1. monoclinic NiYF5 (100) surface (space group C2/c, No. 15), thickness t = 8.1 Å: PBEsol+DMFT (remark: not the ground state) calculated band gap 7.37 eV
2. cubic IrSbTe (space group P213, No. 198): HSE06 calculated band gap 1.25 eV
3. tetragonal Rh2MnSb (100) surface, thickness t = 4.1 Å: HSE06 calculated band gap 0.00 eV
4. cubic Cu2ScMg (110) surface (space group Fm-3m, No. 225), thickness t = 4.5 Å: HSEsol calculated band gap 0.00 eV
5. AlGaN2, (010) surface slab, ≈8 Å thick, Ga → B substitution at the outermost Ga sites: HSEsol calculated band gap 2.39 eV
6. FeRh3Al2 (space group P4/mmm), (101) surface, 11.2 Å film: HSE06 calculated band gap 0.00 eV
7. tetragonal VCs2F4 (space group I4/mmm, No. 139): HSE03 (remark: not the ground state) calculated band gap 2.91 eV
8. IrNi5 (space group C2/m): r²SCAN calculated band gap 0.00 eV
9. orthorhombic HgBeS2 (100) surface (space group Pna21, No. 33), thickness t = 9.6 Å: HSE12s calculated band gap 2.85 eV
10. Sc2MoO6 (space group I-42m): LDA calculated band gap 3.14 eV
11. Pd2In (space group C2/m): HSE06 calculated band gap 0.00 eV
12. Ca6SbP5 (space group P31m): HSE06 calculated band gap 0.82 eV
13. Nb8Au (space group I4/mmm), (101) surface, 12.7 Å film: PBEsol calculated band gap 0.00 eV
14. Zn3Fe4, (001) surface slab, ~10 Å slab cut parallel to {100} of the cubic parent structure, with Ag occupying the outermost Zn sites: PBEsol calculated band gap 0.00 eV
15. monoclinic Bi2In6Au (110) surface (space group P2/m, No. 10), thickness t = 7.6 Å: MS1 calculated band gap 0.00 eV
16. rhombohedral Ga8Pt6Ge (0001) surface (space group R-3, No. 148), thickness t = 10.5 Å: HSE06 calculated band gap 0.00 eV
17. trigonal ZnHg2CdS4 (11-20) surface (space group P3m1, No. 156), thickness t = 8.1 Å: r²SCAN+rVV10 calculated band gap 1.63 eV
18. trigonal Sr2NH (space group P-3m1, No. 164): LDA (VWN) calculated band gap 1.69 eV
19. tetragonal SnInZn2Ba (100) surface (space group P4/nmm, No. 129), thickness t = 7.0 Å: r²SCAN+SOC calculated band gap 0.00 eV
20. orthorhombic In6PSb5 (space group Pmm2, No. 25): HSE06 calculated band gap 0.19 eV
21. tetragonal IrFe7 (100) surface (space group I4/mmm, No. 139), thickness t = 8.0 Å: r²SCAN calculated band gap 0.00 eV
22. rhombohedral AlGa2Ni4Y (10-10) surface (space group R-3m, No. 166), thickness t = 4.6 Å: HISS calculated band gap 0.00 eV
23. GaAl4N5 (space group I4/m): HSE06 calculated band gap 4.86 eV
24. tetragonal Bi4Ti (101) surface (space group P4/mcc, No. 124), thickness t = 8.9 Å: HSE06 calculated band gap 0.00 eV